| Formula | Symmetry | Case | Functional | Result |
|---|---|---|---|---|
| KPu2Br8 | P-1 | - | DFT-HSE06 | theoretical VBM–CBM gap 0.20 eV |
| Li4Sr3Sb4 | Immm | - | r2SCAN+rVV10 | electric field gradient Vzz at Li -0.03 ×10²¹ V/m² |
| Sr2AuPaS5 | Cmc21 | - | r2SCAN+rVV10 | distance to the convex hull 25 meV per atom; cohesive energy per atom 5.11 eV/atom; density 5.87 g/cm3; formation energy with SOC -1.787 eV/atom |
| Sr3Cu4Ga2 | C2/m | - | DFT-r2SCAN | Sr 4d PDOS at EF (states/eV/Sr atom) 0.48; Cu 3d PDOS at EF (states/eV/Cu atom) 0.11; Ga 4s PDOS at EF (states/eV/Ga atom) 0.036; Ga 4p PDOS at EF (states/eV/Ga atom) 0.72 |
| Y2NiAl3 | P6_3/mmc | - | DFT-r2SCAN | average Bader charge of Y 1.42 e; average Bader charge of Ni -1.67 e; average Bader charge of Al -0.39 e |
| YSc3Pd2 | Pmc2_1 | - | DFT-r2SCAN | V/N 21.7 Å^3/atom |
| La3In3AlGe2 | P-62m | - | DFT-r2SCAN | volume-normalized absorption cross section of a small nanosphere in water (400–700 nm) 12 μm²/μm³; volume-normalized absorption cross section of a small nanosphere in water (700–1350 nm) 4.2 μm²/μm³ |
| EuCoTeO6 | P-31c | - | r2SCAN+U | magnetization M 0.00 Bohr magnetons per atom |
| Ba4Pd3Si | Pmm2 | - | DFT-r2SCAN | shear modulus G 9.6 GPa; Young modulus 25.9 GPa; Poisson's ratio (μ) 0.35; density 5.87 g/cm3; hydrostatic bulk modulus 26.5 GPa; universal anisotropy index (5G_V/GR + KV/KR − 6) 1.1 |
| CoFeCrO4 | P4_122 | - | r2SCAN+U | VB effective density of states at room temperature 2.2e+20 cm⁻³; energy separation to the next valence band of the same spin 0.01 eV; energy spacing ΔE between the α- and β-spin valence-band tops 0.21 eV |
| Cs2LiBiBr6 | Fm-3m | - | r2SCAN+rVV10 | Pugh ratio (K/G) 1.86; longitudinal speed of sound 2.82 km s⁻¹; shear wave velocity 1.58 km s⁻¹; average elastic wave velocity vm 1.76 km s⁻¹; Debye temperature 161 K; minimum lattice thermal conductivity 0.32 W/(m K) |
| Ca2ScHfBi4 | P2/m | - | r2SCAN+rVV10 | wavelength of the dip in reflectivity 460 nm; R_min at the reflectivity dip 32 % |
| SrLa2Rh | P6_3/mmc | - | DFT-r2SCAN | imaginary part of the interband dielectric function at 0.5 eV 52; imaginary part of the interband dielectric function at 0.75 eV 38; imaginary part of the interband dielectric function at 1 eV 26; imaginary part of the interband dielectric function at 1.25 eV 23; imaginary part of the interband dielectric function at 1.5 eV 19; imaginary part of the interband dielectric function at 2 eV 11 |
| Rb4CdSb2 | R-3m | - | r2SCAN+rVV10 | energy separation ΔE to the next valence band 0.00 eV |
| LaMgIrZn2 | Imm2 | - | DFT-r2SCAN | C44 37.5 GPa; C55 34.5 GPa; C66 38.2 GPa |
| LaP2 | Cc | - | r2SCAN+SOC | r2SCAN-calculated gap including spin-orbit effects 0.73 eV |
| Ba3Ca3As2P4 | P-62m | - | r2SCAN+rVV10 | C11 75.1 GPa; C12 30.6 GPa; C13 31.4 GPa; C33 88.0 GPa; C44 30.0 GPa |
| Sr2Zn3Al5 | Ibam | - | DFT-r2SCAN | average Bader charge of Sr 1.33 e; average Bader charge of Zn -1.22 e; average Bader charge of Al 0.20 e |
| Ag5AuTe6 | P-1 | - | r2SCAN+rVV10 | Drude plasma frequency 3.51 eV; root mean square (RMS) electron velocity on the Fermi surface 6.13 ×10⁵ m/s; ρ·λ 26.2 ×10⁻¹⁶ Ω m²; minimum unscreened plasma frequency 2.10 eV; highest plasma frequency ωp in any direction 5.12 eV; resistivity–mean free path product along the best axis 13.1 ×10⁻¹⁶ Ω m² |
| K3Ce2USe6 | C2/m | - | r2SCAN+rVV10 | average Bader charge of K 0.80 e; average Bader charge of Ce 1.80 e; average Bader charge of U 1.86 e; average Bader charge of Se -1.31 e |
| Ti4AlC2 | Cmcm | - | DFT-r2SCAN | magnetization M 0.00 Bohr magnetons per atom |
| Y5Ni2In4 | Pbam | - | DFT-r2SCAN | compression modulus 71 GPa |
| YInSnBr6 | P312 | - | r2SCAN+SOC | hole-band spin splitting 44 meV; spin-splitting parameter α of the valence band 0.29 eV Å; magnitude of the conduction-band spin splitting 170 meV |
| Sr2PdIn | R3m | - | r2SCAN+rVV10 | average Bader volume of Sr 35.0 Å3; average Bader volume of Pd 35.5 Å3; average Bader volume of In 40.6 Å3 |
| ScTi3S6 | P-1 | - | DFT-r2SCAN | V/N 19.2 Å^3/atom |
| BaCa6V4O17 | R-3m | - | DFT-r2SCAN | average Bader volume of Ba 25.5 Å3; average Bader volume of Ca 11.9 Å3; average Bader volume of V 7.4 Å3; average Bader volume of O 15.9 Å3 |
| CuSn3As4 | Pmn2_1 | 119Sn Mössbauer effect | r2SCAN+rVV10 | mean IS (vs. CaSnO3 or SnO2) 2.11 mm/s |
| BaNiPu2S4 | Cmcm | - | DFT-r2SCAN | Ba 5p orbital occupancy per atom 6.0; band center ε_5p − EF of occupied Ba states -14.02 eV; Ni 3d orbital occupancy per atom 8.9; band center ε_3d − EF of occupied Ni states -1.54 eV; Pu 6d orbital occupancy per atom 2.2; Pu 5f orbital occupancy per atom 5.4 |
| Fr2NaSb | P6_3/mmc | - | r2SCAN+rVV10 | energy separation ΔE to the next valence band 0.00 eV |
| ScRu2In | P4/mmm | - | DFT-r2SCAN | Drude plasma frequency 5.08 eV; root mean square (RMS) electron velocity on the Fermi surface 4.39 ×10⁵ m/s; ρ·λ 9.33 ×10⁻¹⁶ Ω m²; minimum unscreened plasma frequency 5.04 eV; highest plasma frequency ωp in any direction 5.10 eV; resistivity–mean free path product along the best axis 9.15 ×10⁻¹⁶ Ω m² |
| LiPdPaTe3 | P2_1/m | - | r2SCAN+rVV10 | shear modulus G 19.3 GPa; Young modulus 48.6 GPa; Poisson's ratio (μ) 0.26; density 7.82 g/cm3; hydrostatic bulk modulus 28.7 GPa; universal anisotropy index (5G_V/GR + KV/KR − 6) 1.5 |
| AgCuFeF6 | C2/c | - | r2SCAN+U | heat of formation -2.02 eV/atom |